Calculated properties

tetragonal STO, nickel at the titanium position (NiTi), charge -1, spin 1/2, about C1 symmetry, nucleus: Ti with 6 O at 1.84 to 2.04 Å, 3.88 Å from the atom with the most spin, mean of 2 alike / DD-PBE0 on HSE06 geometries (remark: not checked against measurements; some of the distortion may be the host's own) / e²qQ/h of ⁴⁷Ti -16.9 MHz
bixbyite indium(III) oxide (Ia-3, No. 206), carbon-titanium pair (CO–TiIn), charge +2, spin 1/2, on the In site with 6 O at a mean 2.19 Å, about C1 symmetry, nucleus: Ti with 5 O at 1.97 to 2.07 Å and 1 C at 1.99 Å, part of the defect, 1.99 Å from the atom with the most spin / HSE06 hybrid DFT (remark: not checked against measurements) / e²qQ/h of ⁴⁷Ti -38.0 MHz / EFG asymmetry (Vxx − Vyy)/Vzz 0.43
wurtzite aluminum nitride, oxygen-titanium pair (ON–TiAl), charge -1, spin 3/2, about C1 symmetry, nucleus: Ti with 3 N at 2.06 to 2.21 Å and 1 O at 2.16 Å, part of the defect and with the most spin / HSE06 hybrid DFT (remark: not checked against measurements) / e²qQ/h of ⁴⁷Ti -26.2 MHz / EFG asymmetry (Vxx − Vyy)/Vzz 0.61
rutile titania (P4₂/mnm, No. 136), nickel at the titanium position (NiTi), charge +1, spin 1/2, about C1 symmetry, nucleus: Ti with 6 O at 1.80 to 2.19 Å, 2.19 Å from the atom with the most spin / HSE06 hybrid DFT (remark: not checked against measurements; this charge is never the stable one; the ground state is unsure) / e²qQ/h of ⁴⁷Ti 32.9 MHz / EFG asymmetry (Vxx − Vyy)/Vzz 0.39
hafnon (hafnium orthosilicate), titanium-yttrium pair (TiHf–YHf), charge 0, spin 1/2, about C1 symmetry, nucleus: Ti with 8 O at 1.96 to 2.57 Å, part of the defect, 2.18 Å from the atom with the most spin / HSE06 hybrid DFT (remark: not checked against measurements) / e²qQ/h of ⁴⁷Ti 29.7 MHz / EFG asymmetry (Vxx − Vyy)/Vzz 0.24
β-gallium(III) oxide, germanium-titanium pair (GeGa–TiGa), charge +1, spin 1/2, on the Ga site with 4 O at a mean 1.84 Å and the Ga site with 6 O at a mean 2.00 Å, about C1 symmetry, nucleus: Ti with 6 O at 1.96 to 2.13 Å, part of the defect and with the most spin / r2SCAN on HSE06 geometries (remark: not checked against measurements) / e²qQ/h of ⁴⁷Ti 29.3 MHz
zincblende gallium(III) phosphide, titanium at the gallium position (TiGa), charge 0, spin 1/2, about D2 symmetry, nucleus: Ti with 4 P at 2.42 to 2.43 Å, part of the defect and with the most spin / HSE06 hybrid DFT (remark: not checked against measurements) / e²qQ/h of ⁴⁷Ti 38.5 MHz / EFG asymmetry (Vxx − Vyy)/Vzz 0.36
monoclinic HfO2 (P21/c), N on O's site next to Ti on Hf's site, charge +2, spin 1/2, on the O site with 3 Hf at a mean 2.08 Å, about C1 symmetry, nucleus: Ti with 6 O at 1.92 to 2.26 Å and 1 N at 2.01 Å, part of the defect, 2.01 Å from the atom with the most spin / HSE06 hybrid DFT (remark: not checked against measurements) / e²qQ/h of ⁴⁷Ti -39.8 MHz / EFG asymmetry (Vxx − Vyy)/Vzz 0.45
monoclinic zirconium dioxide (P2₁/c, No. 14), nitrogen-titanium pair (NO–TiZr), charge +2, spin 1/2, on the O site with 3 Zr at a mean 2.09 Å, about C1 symmetry, nucleus: Ti with 6 O at 1.92 to 2.28 Å and 1 N at 2.02 Å, part of the defect, 2.02 Å from the atom with the most spin / DD-PBE0 on HSE06 geometries (remark: not checked against measurements) / e²qQ/h of ⁴⁷Ti -40.3 MHz